crystal	space group	functional	remark	result
monoclinic Sr3SeTeS	C2/m, no. 12	PET-OMAD-S (machine-learned potential)	-	Voigt–Reuss–Hill shear modulus 26.43 GPa; Young's modulus (Voigt–Reuss–Hill average) 65.75 GPa; frequency of the highest optical mode at Γ in the computed cell 209.5 cm^-1; E_mix (ref. Sr3SeTe2 and Sr3SeS2, both P-3m1) 34.91 meV/atom; Poisson's ratio (Voigt–Reuss–Hill average) 0.244; polycrystalline P-wave velocity 4.157 km/s
monoclinic ordered Ta3.5Nb0.5N3	C2/m, no. 12	PET-OMat-S (machine-learned potential)	-	Voigt–Reuss–Hill shear modulus 158.4 GPa; Young's modulus (Voigt–Reuss–Hill average) 403.9 GPa; frequency of the highest optical mode at Γ in the computed cell 620.5 cm^-1; E_mix (ref. Nb4N3 and Ta4N3, both I4/mmm) -5.101 meV/atom; Poisson's ratio (Voigt–Reuss–Hill average) 0.275; polycrystalline P-wave velocity 5.981 km/s
orthorhombic ordered Sc2LiAl0.5Ga1.5	Amm2, no. 38	PET-OMAD-S (machine-learned potential)	-	Voigt–Reuss–Hill shear modulus 34.65 GPa; Young's modulus (Voigt–Reuss–Hill average) 87.39 GPa; frequency of the highest optical mode at Γ in the computed cell 412.7 cm^-1; E_mix (ref. Sc2LiGa2 and Sc2LiAl2, both P4/mbm) -0.065 meV/atom; Poisson's ratio (Voigt–Reuss–Hill average) 0.261; polycrystalline P-wave velocity 5.342 km/s
cubic ordered Ba0.75Ca0.25O	Pm-3m, no. 221	SevenNet-0 (machine-learned potential)	-	Voigt–Reuss–Hill shear modulus 34.04 GPa; Young's modulus (Voigt–Reuss–Hill average) 87.87 GPa; Poisson's ratio (Voigt–Reuss–Hill average) 0.291; polycrystalline P-wave velocity 4.688 km/s; transverse sound velocity vt of the polycrystalline aggregate 2.547 km/s; elastic Debye temperature θD 309.6 K
monoclinic Ba-Au-Tl-In compound BaAu3TlIn2	Pm, no. 6	SevenNet-l3i5 (machine-learned potential)	-	Voigt–Reuss–Hill shear modulus 9.63 GPa; Young's modulus (Voigt–Reuss–Hill average) 27.00 GPa; frequency of the highest optical mode at Γ in the computed cell 113.2 cm^-1; E_mix (ref. BaAu3In3 and BaAu3Tl3, both Pmmn) 4.838 meV/atom; Poisson's ratio (Voigt–Reuss–Hill average) 0.402; polycrystalline P-wave velocity 2.361 km/s
La6In2N	Fm-3m	PET-OMat-S (machine-learned potential)	-	Voigt–Reuss–Hill shear modulus 19.38 GPa; Young's modulus (Voigt–Reuss–Hill average) 49.96 GPa; elastic stiffness constant C11 58.70 GPa; elastic stiffness constant C12 29.90 GPa; elastic stiffness constant C44 23.64 GPa; Poisson's ratio (Voigt–Reuss–Hill average) 0.289
MnAl3	P42/mnm	MACE-MPA-0 (machine-learned potential)	-	Voigt–Reuss–Hill shear modulus 57.33 GPa; Young's modulus (Voigt–Reuss–Hill average) 142.5 GPa; elastic stiffness constant C11 152.0 GPa; elastic stiffness constant C12 56.19 GPa; elastic stiffness constant C13 72.04 GPa; elastic stiffness constant C33 126.5 GPa
IrAlO4	I41md	MACE-MPA-0 (machine-learned potential)	-	Voigt–Reuss–Hill shear modulus 80.90 GPa; Young's modulus (Voigt–Reuss–Hill average) 211.8 GPa; elastic stiffness constant C11 344.9 GPa; elastic stiffness constant C12 69.61 GPa; elastic stiffness constant C13 120.7 GPa; elastic stiffness constant C33 358.9 GPa
tetragonal ordered ScHf1.5Zr0.5Zn3	I4mm, no. 107	PET-MAD-S 1.6 (machine-learned potential)	-	Voigt–Reuss–Hill shear modulus 30.25 GPa; Young's modulus (Voigt–Reuss–Hill average) 82.12 GPa; frequency of the highest optical mode at Γ in the computed cell 241.7 cm^-1; E_mix (ref. ScZr2Zn3 and ScHf2Zn3, both P4/mmm) 0.783 meV/atom; Poisson's ratio (Voigt–Reuss–Hill average) 0.358; polycrystalline P-wave velocity 4.004 km/s
tetragonal W-Ir-Zn compound W4Ir5Zn	P4/mmm, no. 123	MACE-MPA-0 (machine-learned potential)	-	Voigt–Reuss–Hill shear modulus 177.8 GPa; Young's modulus (Voigt–Reuss–Hill average) 447.5 GPa; elastic stiffness constant C11 637.0 GPa; elastic stiffness constant C12 151.8 GPa; elastic stiffness constant C13 193.1 GPa; elastic stiffness constant C33 453.2 GPa
orthorhombic ordered Ta0.25Nb0.75Ni2Cu	Fmm2, no. 42	PET-OMat-S (machine-learned potential)	-	Voigt–Reuss–Hill shear modulus 68.64 GPa; Young's modulus (Voigt–Reuss–Hill average) 184.3 GPa; frequency of the highest optical mode at Γ in the computed cell 259.4 cm^-1; E_mix (ref. NbNi2Cu and TaNi2Cu, both Pmmn) 0.057 meV/atom; Poisson's ratio (Voigt–Reuss–Hill average) 0.343; polycrystalline P-wave velocity 5.444 km/s
cubic Ta-Mo-Ni-Al compound TaMoNiAl	F-43m, no. 216	PBEsol	-	Voigt–Reuss–Hill shear modulus 73.00 GPa; Young's modulus (Voigt–Reuss–Hill average) 195.2 GPa; elastic stiffness constant C11 292.3 GPa; elastic stiffness constant C12 153.1 GPa; elastic stiffness constant C44 75.38 GPa; Poisson's ratio (Voigt–Reuss–Hill average) 0.337
monoclinic Cr-Fe-Ni compound CrFe5Ni6	C2/m, no. 12	PET-OMat-S (machine-learned potential)	-	Voigt–Reuss–Hill shear modulus 89.82 GPa; Young's modulus (Voigt–Reuss–Hill average) 228.2 GPa; Poisson's ratio (Voigt–Reuss–Hill average) 0.270; polycrystalline P-wave velocity 5.812 km/s; transverse sound velocity vt of the polycrystalline aggregate 3.262 km/s; elastic Debye temperature θD 483.0 K
tetragonal ordered Cd0.5Hg0.5Se0.25Te0.75	P-4m2, no. 115	MACE-MPA-0 (machine-learned potential)	-	Voigt–Reuss–Hill shear modulus 13.23 GPa; Young's modulus (Voigt–Reuss–Hill average) 35.29 GPa; elastic stiffness constant C11 57.81 GPa; elastic stiffness constant C12 18.40 GPa; elastic stiffness constant C13 30.06 GPa; elastic stiffness constant C33 44.88 GPa
tetragonal ytterbium niobium oxide (YbNbO4)	I41/amd, no. 141	HSE06	-	Voigt–Reuss–Hill shear modulus 34.67 GPa; Young's modulus (Voigt–Reuss–Hill average) 96.42 GPa; elastic stiffness constant C11 253.7 GPa; elastic stiffness constant C12 87.50 GPa; elastic stiffness constant C13 91.38 GPa; elastic stiffness constant C33 274.4 GPa
monoclinic zinc cobalt fluoride (Zn3CoF8)	C2/m, no. 12	MACE-MPA-0 (machine-learned potential)	-	Voigt–Reuss–Hill shear modulus 38.35 GPa; Young's modulus (Voigt–Reuss–Hill average) 101.7 GPa; frequency of the highest optical mode at Γ in the computed cell 468.1 cm^-1; Poisson's ratio (Voigt–Reuss–Hill average) 0.326; polycrystalline P-wave velocity 5.696 km/s; transverse sound velocity vt of the polycrystalline aggregate 2.894 km/s
Ga4Al2PBi5	R3	PET-OMat-S (machine-learned potential)	-	Voigt–Reuss–Hill shear modulus 21.87 GPa; Young's modulus (Voigt–Reuss–Hill average) 55.29 GPa; elastic stiffness constant C11 71.05 GPa; elastic stiffness constant C12 27.48 GPa; elastic stiffness constant C13 18.23 GPa; elastic stiffness constant C33 81.54 GPa
CaPdAgSi2	I-4m2	PET-OMAD-S (machine-learned potential)	-	Voigt–Reuss–Hill shear modulus 41.95 GPa; Young's modulus (Voigt–Reuss–Hill average) 110.3 GPa; elastic stiffness constant C11 149.4 GPa; elastic stiffness constant C12 53.11 GPa; elastic stiffness constant C13 83.64 GPa; elastic stiffness constant C33 161.9 GPa
hexagonal W-Ni compound WNi3	P63/mmc, no. 194	MACE-MPA-0 (machine-learned potential)	-	Voigt–Reuss–Hill shear modulus 89.81 GPa; Young's modulus (Voigt–Reuss–Hill average) 236.7 GPa; elastic stiffness constant C11 335.9 GPa; elastic stiffness constant C12 146.6 GPa; elastic stiffness constant C13 144.3 GPa; elastic stiffness constant C33 410.3 GPa
monoclinic ordered SnS0.5Se1.5	P2/m, no. 10	PET-OMAD-S+D3(BJ) (machine-learned potential)	doubtful: it relaxed to a cell whose proportions differ from the given one's by over 8%	Voigt–Reuss–Hill shear modulus 21.38 GPa; Young's modulus (Voigt–Reuss–Hill average) 55.21 GPa; Poisson's ratio (Voigt–Reuss–Hill average) 0.291
tetragonal Fe-Pt-Pd-Ni compound Fe5Pt2PdNi2	P4/mmm, no. 123	PET-OMat-S (machine-learned potential)	-	Voigt–Reuss–Hill shear modulus 93.59 GPa; Young's modulus (Voigt–Reuss–Hill average) 239.2 GPa; elastic stiffness constant C11 345.9 GPa; elastic stiffness constant C12 48.97 GPa; elastic stiffness constant C13 138.8 GPa; elastic stiffness constant C33 268.1 GPa
BaMgY2O5	Immm	SevenNet-0 (machine-learned potential)	-	Voigt–Reuss–Hill shear modulus 68.25 GPa; Young's modulus (Voigt–Reuss–Hill average) 172.9 GPa; Poisson's ratio (Voigt–Reuss–Hill average) 0.266; polycrystalline P-wave velocity 6.276 km/s; transverse sound velocity vt of the polycrystalline aggregate 3.542 km/s; elastic Debye temperature θD 484.1 K
GaAlS3	Cmc21	PET-OMat-S+D3(BJ) (machine-learned potential)	-	Voigt–Reuss–Hill shear modulus 24.87 GPa; Young's modulus (Voigt–Reuss–Hill average) 62.29 GPa; Poisson's ratio (Voigt–Reuss–Hill average) 0.252
monoclinic Co-Cu-Ni compound Co10CuNi	Cm, no. 8	EAM (force field)	-	Voigt–Reuss–Hill shear modulus 66.84 GPa; Young's modulus (Voigt–Reuss–Hill average) 178.5 GPa; frequency of the highest optical mode at Γ in the computed cell 316.5 cm^-1; Poisson's ratio (Voigt–Reuss–Hill average) 0.336; polycrystalline P-wave velocity 5.535 km/s; transverse sound velocity vt of the polycrystalline aggregate 2.753 km/s
tetragonal Ta-Rh-Ni-Zn compound TaRhNiZn	I-4m2, no. 119	PET-OMat-S (machine-learned potential)	-	Voigt–Reuss–Hill shear modulus 65.10 GPa; Young's modulus (Voigt–Reuss–Hill average) 176.1 GPa; elastic stiffness constant C11 232.9 GPa; elastic stiffness constant C12 193.0 GPa; elastic stiffness constant C13 159.9 GPa; elastic stiffness constant C33 299.9 GPa
orthorhombic SrScAgSSe2	Cmcm, no. 63	PET-OMat-S (machine-learned potential)	-	Voigt–Reuss–Hill shear modulus 26.65 GPa; Young's modulus (Voigt–Reuss–Hill average) 68.14 GPa; frequency of the highest optical mode at Γ in the computed cell 272.1 cm^-1; Poisson's ratio (Voigt–Reuss–Hill average) 0.278; polycrystalline P-wave velocity 4.123 km/s; transverse sound velocity vt of the polycrystalline aggregate 2.285 km/s
Ta3NbMo4	Im-3m	PET-OMat-S (machine-learned potential)	-	Voigt–Reuss–Hill shear modulus 58.23 GPa; Young's modulus (Voigt–Reuss–Hill average) 160.5 GPa; elastic stiffness constant C11 344.6 GPa; elastic stiffness constant C12 156.8 GPa; elastic stiffness constant C44 41.86 GPa; frequency of the highest optical mode at Γ in the computed cell 241.2 cm^-1
tetragonal Pd-Ni-Pt compound Pd4NiPt4	I4/mmm, no. 139	EAM (force field)	-	Voigt–Reuss–Hill shear modulus 68.00 GPa; Young's modulus (Voigt–Reuss–Hill average) 187.8 GPa; elastic stiffness constant C11 366.7 GPa; elastic stiffness constant C12 186.3 GPa; elastic stiffness constant C13 235.1 GPa; elastic stiffness constant C33 324.3 GPa
Cs3Bi3S3Te2Se	Cm	PBEsol	-	Voigt–Reuss–Hill shear modulus 17.83 GPa; Young's modulus (Voigt–Reuss–Hill average) 45.45 GPa; frequency of the highest optical mode at Γ in the computed cell 209.2 cm^-1; E_mix (ref. CsBiSTe and CsBiSSe, both R3m) 6.327 meV/atom; Poisson's ratio (Voigt–Reuss–Hill average) 0.274; polycrystalline P-wave velocity 3.081 km/s
CaV2Ga4	I4/mmm	PET-OMAD-S (machine-learned potential)	-	Voigt–Reuss–Hill shear modulus 68.41 GPa; Young's modulus (Voigt–Reuss–Hill average) 168.7 GPa; elastic stiffness constant C11 187.7 GPa; elastic stiffness constant C12 68.75 GPa; elastic stiffness constant C13 64.32 GPa; elastic stiffness constant C33 178.1 GPa
tetragonal V-Zn-Ga compound VZnGa2	I-4m2, no. 119	PET-OMat-S (machine-learned potential)	-	Voigt–Reuss–Hill shear modulus 67.53 GPa; Young's modulus (Voigt–Reuss–Hill average) 166.8 GPa; elastic stiffness constant C11 178.6 GPa; elastic stiffness constant C12 114.8 GPa; elastic stiffness constant C13 47.48 GPa; elastic stiffness constant C33 177.9 GPa
tetragonal ordered Ba0.8Sr0.2Zn	P4/mmm, no. 123	PET-OMAD-S (machine-learned potential)	-	Voigt–Reuss–Hill shear modulus 17.11 GPa; Young's modulus (Voigt–Reuss–Hill average) 41.65 GPa; elastic stiffness constant C11 43.75 GPa; elastic stiffness constant C12 15.23 GPa; elastic stiffness constant C13 14.68 GPa; elastic stiffness constant C33 44.08 GPa